At the HSE06 at r²SCAN's lattice level, B on Al's site next to Hf on Al's site in wurtzite AlN (P63mc) (charge -1, C1 symmetry) (remark: the ground state's spin is unsure) shows a ⟨d(B–N)⟩ over 3 N neighbors of the defect B of 1.649 Å. At the optB88-vdW//rev-vdW-DF2 level, CHCHCHCHCH* on Pt(111) (remark: the same calculation in rev-vdW-DF2 missed its lab check) shows a formation energy w.r.t. CH4(g) + H2(g) of 4.47 eV. According to r²SCAN+rVV10, rock-salt MgO with 4 Al for Mg and 2 Mg vacancies in 16 formula units (lowest arrangement found, stress-free, space group C2/m) (remark: not checked against measurements) has a calculated bandgap energy of 5.87 eV. According to HSE06 on r²SCAN geometries, an O atom (bonded to 4 In; 2.62 Å from the defect) at an O vacancy holding one H (charge +1; as H on metal; the missing O was bonded to 2 In and 2 Zn; nearest metals Zn at 1.5 Å, In at 2.2 Å, In at 2.3 Å, Zn at 2.3 Å and Zn at 3.4 Å) in a-In–Ga–Zn–O with cation ratio In:Ga:Zn = 3:1:1 (remark: such values missed their lab check; a learned potential made the glass; the sign means little, as η is near 1) has a C_Q(¹⁷O) of 1.73 MHz. According to r²SCAN+rVV10, one B atom on free-standing pristine monolayer 1H-WS2 (at a site where it displaces an atom of the sheet) (remark: bonds of the sheet break open) has a distance along the surface normal from the sheet mid-plane of 1.36 Å, a radial distance from the surface normal through the defect centre of 1.56 Å, a distance from the guest B to the nearest S atom in the sheet of 1.69 Å and a distance from the guest B to the nearest W atom in the sheet of 2.22 Å. According to HSE06-D3(BJ) on r²SCAN+rVV10 geometries, a SnSe2-supported ZrSSe layer (S-Zr-Se upward) in AbC BaC registry (site order bottom to top, uppercase = anion, coherently strained layers) (remark: not checked against measurements) has an electrostatic potential difference (vacuum above minus vacuum below) of -85.7 mV. According to r2SCAN, cleavage on the (100) plane of ZrSi2 (Cmcm) (C49 structure, axes c < a < b, a cut that shares one atomic plane's atoms between the two sides, with 1 Zr and 1 Si per cell outermost on one side and 1 Zr and 3 Si per cell on the other) (remark: not checked against measurements; r2SCAN probably overstates the clean faces' magnetism; this cut was chosen for its relaxed work, and a flat one may break fewer bonds) has an unrelaxed work of separation (both surfaces combined) of 4.28 J m⁻², a critical cleavage stress σ_c for rigid separation of 25.6 GPa, a critical opening δ_c at peak cohesive stress of 0.6 Å and an unrelaxed work of separation per bond broken of 0.73 eV. At the one-shot HSE06 on r²SCAN+rVV10 orbitals and geometries level, free-standing Al2O3(001) (θ parent phase, C2/m, thickness of 6 cation layers) (orientation given for a 11.8 × 2.9 × 5.6 Å bulk cell, uncapped film at its equilibrium in-plane lattice constants, areas referred to the as-cut film) (remark: not checked against measurements; the k-mesh can miss a band edge) shows a bulk-referenced electron affinity (average of the two surfaces) of 4.47 eV. According to r2SCAN, an O atom (bonded to 3 In and 1 Ga; 3.35 Å from the defect) at an O vacancy (charge 0; the missing O was bonded to 3 In; nearest metals In at 1.6 Å, In at 1.9 Å, In at 2.3 Å, In at 3.3 Å and In at 3.5 Å) in amorphous In-Ga oxide (In:Ga = 2:1) (remark: not checked against measurements; a learned potential made the glass; with the core hole its sign may differ) has an O 1s binding energy shift in the initial-state approximation, relative to the O mean in the pristine film of -0.04 eV and an initial-state chemical shift of the O 1s XPS binding energy from the same atom's defect-free value of -0.02 eV. At the r²SCAN+rVV10 level, rs-GaN with 8.33 cation% Be and 8.33 cation% Sn (zero pressure, one Ga40Be4Sn4N48 SQS) shows an effective coordination of N atoms of 5.2 and a mean bond length around N of 2.062 Å. According to r²SCAN ΔSCF on r²SCAN+rVV10 geometries, a C atom (in C2H5OSb; bonded to 2 H, O and C) of the adsorbed product of the step O-Sb(OEt)2* + H → O-Sb(OEt)* + EtOH (earlier: Sb(OEt)3 binds at O-H and loses OEt as EtOH) on α-cristobalite SiO2(101) with 4.9 single silanols per nm² (coverage 0.61 per nm²) (remark: its lab check passed, but had no case like this; the product may have lower forms; less sure, as electrons probably drifted into a level that the hole pulls down) has a C 1s core-level binding energy (CLBE, from the surface's pre-adsorption vacuum level, aligned to one measured peak) of 291.46 eV. At the r2SCAN level, an O atom (bonded to 1 Ga and 3 Zn; 2.87 Å from the defect) at an O vacancy (charge 0; the missing O was bonded to 2 Ga and 2 Zn; nearest metals Ga at 1.5 Å, Ga at 1.6 Å, Zn at 2.5 Å, Zn at 2.8 Å and Zn at 3.3 Å) in amorphous In-Ga-Zn oxide (In:Ga:Zn = 1:1:4) (remark: not checked against measurements; a learned potential made the glass; includes a lasting rearrangement of the glass; with the core hole its sign may differ) shows an O 1s binding energy shift in the initial-state approximation, relative to the O mean in the pristine film of -0.03 eV and an initial-state chemical shift of the O 1s XPS binding energy from the same atom's defect-free value of -0.25 eV. At the LDA level, Hf0.5Zr0.5O2 (Pca2₁) doped with Ce at 6.25% of the cation sublattice ((001)-oriented film at +3% epitaxial strain, biaxial, one Hf15Zr15Ce2O64 special quasirandom structure, uniform switching in which polar layers become spacers and vice versa) (remark: not checked against measurements) shows an E_reversed − E_initial (dopants fixed in place) of -0.1 meV per formula unit and a spontaneous polarization P_s (half the switched charge along c) of 44.0 μC/cm². At the PBEsol level, an isolated Zr atom adsorbed on the basal plane of single-layer 1T-SnS2 (remark: the same calculation in r2SCAN+rVV10 missed its lab check on metal adatoms) shows an energy change on adsorbing an isolated atom on the surface (negative if bound) of -7.253 eV. According to r²SCAN with half a core hole, an O atom (neighbours Ga at 1.90 Å (which has 4 O), Ga at 1.92 Å (4 O), Zn at 1.98 Å (4 O), In at 2.39 Å (6 O)) in amorphous InGaZnO4 (cooled at 3 K/ps) (defect-free, quenched sample 8, 1 eV broadening, energy scale calibrated to ZnO's measured peak) (remark: such values missed their lab check; a learned potential made the glass) has an onset energy of the oxygen K-edge NEXAFS spectrum at the 0.25 Mb level of 533.17 eV, a spectral centroid E_c of the oxygen K-edge absorption in the range 528 to 548 eV of 538.95 eV, a location of the 1st of 3 maxima in the O K-edge absorption cross-section of 535.0 eV, a photon energy of O K-edge absorption peak 2 of 3 of 536.6 eV and a hν at O K-edge XAS peak 3 of 3 of 538.6 eV. According to RPBE, magnesium cluster (n = 5) on a bare TiN(100) substrate (unreacted with the surface) (remark: the same calculation in r2SCAN+rVV10 missed its lab check; a larger cell may hold a lower, longer shape; the flat form may be barely stable, or a saddle) has a relative energy of the upright or heaped isomer with respect to the flat-lying isomer of 0.08 eV. At the r2SCAN level, the Si_As–Se_As pair in zinc-blende GaAs (charge 0, Cs symmetry, local vibrational mode: the 3rd highest of 3, mainly a stretch of Ga-Si) shows a vibrational frequency in the harmonic approximation of 383 cm^-1, a harmonic mode frequency ω (64-site supercell, Brillouin zone sampled at one point) of 382 cm^-1 and a harmonic wavenumber for ²⁸Si → ³⁰Si isotopic substitution at the Si atom of the defect of 373 cm^-1. At the rev-vdW-DF2 level, CH3* dissociation to CH2* + H* on the RuAl(110) surface exposing both Al and Ru (remark: not checked against measurements) shows a reaction energy relative to isolated adsorbed species, without coadsorbate interactions of -0.27 eV. According to RPBE//rev-vdW-DF2, the elementary step Co(CO)3(NO)* ⟶ Co(CO)2(NO)* + CO* on CoSi2(111) (Si termination) precovered with 5.4 CH3/nm² (1.12 nm² of surface per periodic cell) (remark: the surface itself rearranges; any barrier to entering the layer is left out) has a saddle-point energy with respect to the gaseous reactant of 1.55 eV. At the ωB97M-V//ωB97X-D3(BJ) level, the gas-phase dissociative ionization e⁻ + Hf(OMe)4(SMe2) → Hf(OMe)3(SMe2)⁺ + OCH3 + 2 e⁻ (remark: not checked against measurements) shows a 0 K thermochemical limit for the reaction of 9.25 eV. According to r2SCAN, an In atom (bonded to 6 O; 3.07 Å from the defect) at interstitial H (charge +1; as a hydroxyl; nearest metals Ga at 2.4 Å, In at 2.6 Å, Ga at 2.7 Å, Ga at 2.9 Å and Ga at 3.0 Å) in amorphous In-Ga-O with In:Ga = 1:5 (remark: not checked against measurements; a learned potential made the glass; without the cell's charged background, about 0.2 eV higher per unit of positive charge; with the core hole its sign may differ) has an In 1s binding energy shift in the initial-state approximation, relative to the In mean in the pristine film of -0.17 eV and an initial-state chemical shift of the In 1s XPS binding energy from the same atom's defect-free value of 0.14 eV. According to PBEsol, the band of the Si-O stretch of O bonded to Hf and Si (one mode per cell) at the reacting site after the step O-H* + Si(nPr)Cl3 → O-Si(nPr)Cl2* + HCl on hydroxylated monoclinic HfO2(-111) slab carrying 2.3 bridging and 2.3 terminal OH groups per square nanometer (cell covering 1.3 square nanometres) (remark: not checked against measurements; the product may have lower forms; rough, from few k-points) has an infrared intensity per cell, sum of the two in-plane polarizations of 150 km/mol. At the rev-vdW-DF2 level, adsorbed Si2H6 on the Si-terminated (10-12) surface of NbSi2 at a preadsorbed Si coverage of 13.7 atoms nm⁻² (1.53 nm² of surface per periodic cell) (remark: the layer has a lower arrangement that the search missed) shows a longest Si-H bond length in the adsorbate of 1.50 Å and a Si–Si bond length in the adsorbate of 2.35 Å. According to r2SCAN, a missing O atom with added H near the Al2O3-on-As-terminated-GaAs(001) interface (interface 1 (upper GaAs(001), As-terminated, against Al2O3) + 1.8 Å into a-Al2O3) (remark: one site in one model; its depth differs with its charge; not checked against measurements) has an E_bind of H (isolated-atom reference, positive = stable against loss of the atom), same charge 0 with and without the atom of 1.69 eV.